DFT results

compound; case; theory; remark; result
gaseous SbF2Br; name: bromodifluoroantimony; PBE0-D3(BJ)//ωB97X-D3(BJ); not checked against measurements; "vertical ionization energy 10.91 eV; adiabatic IE 10.63 eV; vertical electron affinity 0.36 eV; adiabatic electron affinity Eea 1.57 eV; vertical detachment energy of the anion 3.30 eV"
CH3C(CH3)O on the (111) surface of iridium; -; r2SCAN+rVV10//rev-vdW-DF2; the same calculation in rev-vdW-DF2 missed its lab check; "adsorption energy E_ads (negative = bound) -1.09 eV; E_form (ref. CH4(g), H2O(g), H2(g)) 2.14 eV"